DFT results

r²SCAN+rVV10 run on Ga6VTi(101) surface (space group #123) finished: work function Φ = 4.5 eV
r²SCANh run on IrGa14Bi8TlO36 (space group #3) finished: net spin moment = 0.0 Bohr magnetons per atom
hybrid DFT (HSE06) run on InScRb2Se4 (space group #166) finished: computed smallest direct band-gap energy Eg,dir = 2.34 eV, bandgap calculated with spin–orbit coupling (SOC) = 2.18 eV
DFT (r2SCAN) run on RhRe (space group #51) finished: ρ = 17.08 g/cm³, formation energy ΔEcp relative to the most competing phases = 26 meV per atom, cohesive energy = 6.58 eV per atom, DOS(EF) = 0.58 per eV per atom
DFT (r2SCAN) run on Ta2Ba4S9 (space group #13) finished: ρ = 4.76 g/cm³, formation energy ΔEcp relative to the most competing phases = -14 meV per atom, cohesive energy = 5.29 eV per atom
DFT (r2SCAN) run on Ga2AuCo3 (space group #51) finished: ρ = 10.79 g/cm³, formation energy ΔEcp relative to the most competing phases = 134 meV per atom, cohesive energy = 3.88 eV per atom, DOS(EF) = 0.54 per eV per atom
r²SCAN+rVV10 run on Sr2Ca3PbS6 (space group C2/m) finished: ρ = 3.87 g/cm³, formation energy ΔEcp relative to the most competing phases = 18 meV per atom, cohesive energy = 4.84 eV per atom
DFT (r2SCAN) run on AlZr3Ge2Si3(131) surface (space group #63) finished: surface energy per unit area = 1.6 J/m²